| crystal | symmetry | case | theory | result |
|---|---|---|---|---|
| potassium trifluoromanganate | - | (100)-cut slab, thickness ≈ 9 Å, H substituted for the outermost F | DFT-r2SCAN | largest spin moment on one atom 4.413 μB |
| Ti5Mo5Ge3Si3 | Cm, #8 | Mn_Ti (next to 2 Ge, 2 Mo, 3 Si and 4 Ti), 1 of 10 replaced | DFT-r2SCAN | lattice constant a 9.094 Å; lattice constant b 9.102 Å; lattice constant c 7.348 Å; mean distance from the doped site to its 11 nearest neighbours 2.808 Å; change in volume per atom -0.337 % |
| BaGa4O7 | C2/c, #15 | N_O (site 3 of 4), 1 of 14 replaced | DFT-r2SCAN | lattice constant a 13.65 Å; lattice constant b 9.485 Å; lattice constant c 5.799 Å; mean distance from the doped site to its 2 nearest neighbours 1.870 Å; change in volume per atom 1.097 % |
| GeSi4C2 | Cm | Sn substituting for Si (site 5 of 8), 1 in 24 | r2SCAN+SOC | density of states within about 0.4 eV of the Fermi level 0.180 states/eV per atom |